[r²SCAN-D4//ωB97X-D3(BJ)] gas-phase reaction RuO4 + Si(OSiH3)3 → RuO3 + Si(O)(OSiH3)3, second reactant: a molecular model of an E′ centre, which is a threefold Si with an unpaired electron; surface modeled: silica (remark: not checked against measurements; the pair has a much lower bound form, so the molecule may stay on the site instead): reaction enthalpy at 298 K = -46.0 kJ/mol
[HSE06 on r²SCAN geometries] non-crystalline InGaZnO4 formed by cooling at 3 kelvin per picosecond, Ga atom (bonded to 4 O; 2.76 Å from the defect) at an O vacancy holding one H (charge +1; as H on metal; the missing O was bonded to 3 Ga; nearest metals Ga at 1.6 Å, Ga at 2.1 Å, Ga at 2.7 Å, Ga at 2.8 Å and In at 3.3 Å) (remark: such values missed their lab check; a learned potential made the glass; includes a lasting rearrangement of the glass): quadrupole coupling C_Q of ⁷¹Ga = 14.7 MHz
[ωB97M-V//ωB97X-D3(BJ)] the gas-phase dissociation ZrH3(SH)⁻ → ZrH2(SH)⁻ (rearranged) + H (remark: not checked against measurements): dissociation energy at 0 K = 1.14 eV
[CCSD(T)//ωB97X-D3(BJ)] gas-phase dissociative ionization e⁻ + TeH(OMe) → Te(OMe)⁺ + H + 2 e⁻ (remark: not checked against measurements): thermochemical threshold energy at 0 K = 10.93 eV
[rev-vdW-DF2] dissociation of adsorbed Ir(CH2CHCH2)2 into adsorbed Ir(CH2CHCH2)(CH2CHCH) and H on the Al/Ir-terminated IrAl(110) surface (remark: this method missed its lab check; a bond is so stretched that an adsorbate may be little more than its pieces): activation barrier from the adsorbed reactant = 0.08 eV
[scalar-relativistic r²SCAN] Rb–Re pair (neutral atoms, isolated), lowest-energy state found, separate α and β spatial orbitals: expectation value of S² (2.4 Å apart) = 6.08, expectation value of S² (2.6 Å apart) = 6.09, expectation value of S² (2.8 Å apart) = 6.12, expectation value of S² (3 Å apart) = 6.16
[HSE06 on r²SCAN geometries] amorphous oxide with a metal composition of In:Ga:Zn = 4:2:3, O atom (bonded to 4 In; 2.74 Å from the defect) at interstitial H (charge -1; as a hydroxyl; nearest metals Zn at 2.5 Å, In at 2.5 Å, In at 2.5 Å, In at 2.7 Å and Zn at 2.9 Å) (remark: such values missed their lab check; a learned potential made the glass; it may ionize in a larger cell; metals trap two of the electrons, and in HSE06 such forms are almost never as stable as charge +1): quadrupole coupling C_Q of ¹⁷O = -2.43 MHz
[transition-state theory on optB88-vdW//r²SCAN+rVV10] amorphous TiO2 with 4.1 OH per nm², reaction O-H* + Hf(NMe2)4 → O-Hf(NMe2)3* + HNMe2 (Hf(NMe2)4 = tetrakis(dimethylamido)hafnium) at a full inhibitor layer of aniline (bound by aniline + OH* → C6H6N* + H2O; 2.7 per nm²), less one molecule per cell,, 1.46 nm² cell, gas at 10 Pa (remark: not checked against measurements; from a constrained structure, not a true saddle; one patch of a glass that a learned potential made; the separated products may be too high; with estimated vibrations): log10 of the net rate per site in s⁻¹, ignoring competing reactions (150 °C) = 4.1, log10 of the net rate per site in s⁻¹, ignoring competing reactions (250 °C) = 4.1, log10 of the net rate per site in s⁻¹, ignoring competing reactions (350 °C) = 4.0
[r²SCAN+rVV10] amorphous HfO2 with 6.7 OH per nm², tricarbonyl(2,3-dimethylbutadiene)ruthenium adsorbed, 1.19 nm² cell (remark: one patch of a glass that a learned potential made): shortest distance from the molecule's O to the surface's H = 2.00 Å, net Bader charge of the adsorbed molecule = -0.02 e
[r²SCAN+rVV10] amorphous Si40C44H60 (SiC:H, [H] = 42 at.%), reaction Si-H + H2 → Si-H + H2 of one molecule with one Si-H bond, at one 1.47 Å bond picked for a low transition state, with the attacked Si bonded to 1 H and 3 C, and the leaving H to 1 Si, in the product (remark: the glass is a bond-switching model): distance from the attacked Si to the molecule's attacking H = 1.47 Å
[r²SCAN + a Boltzmann size-effect model] Ru2B3 [P63/mmc], J ∥ [-12-10] on (10-11), single crystal, Fuchs-Sondheimer-type diffuse surfaces with p = 0 (remark: not checked against measurements; its bulk resistivity comes from a calculation that missed its lab check): thin-film resistivity at 295 K (5 nm thick) = 12.5 μΩ cm, thin-film resistivity at 295 K (10 nm thick) = 8.87 μΩ cm, thin-film resistivity at 295 K (20 nm thick) = 6.81 μΩ cm
[transition-state theory on r²SCAN+rVV10] one adsorbed W atom on the bare (10-10) surface of AlN (remark: this method missed its lab check on barriers; assumes that the spin changes freely along the path): rate per path of hopping in the easiest direction (25 °C) = 1.1e+06 s⁻¹, rate per path of hopping in the easiest direction (100 °C) = 2.3e+07 s⁻¹, rate per path of hopping in the easiest direction (250 °C) = 6.9e+08 s⁻¹, rate per path of hopping in the easiest direction (400 °C) = 4.6e+09 s⁻¹